## Sr4AuCd3 in No. 25
DFT-r2SCAN results
E_f: -0.44 eV/atom

## Co3CdN in No. 221, (100) face
DFT-r2SCAN results
surface energy per unit area: 1.54 J/m2